Computed values

With r2SCAN, we obtain for an In atom (bonded to 6 O at 2.07 to 2.49 Å) in indium gallium oxide (amorphous, 2 In per 1 Ga) (undefected host, quenched structure no. 4) (remark: such values missed their lab check, which had only other elements; a learned potential made the glass) a ¹¹⁵In NMR quadrupolar coupling parameter C_Q of -225 MHz and an asymmetry parameter η of the electric field gradient tensor of 0.04.
With ωB97M-V//r2SCAN+rVV10, we obtain for acetic acid adsorbed on GaN(0001), with H on three in four of the top Ga atoms (molecular adsorption, coverage 0.95 nm⁻²) (remark: not checked against measurements; the slab has an unscreened polarization field; at best metastable, as a reacted form is lower in r2SCAN+rVV10) an E_ad (negative values indicate attraction to the surface) of -1.66 eV.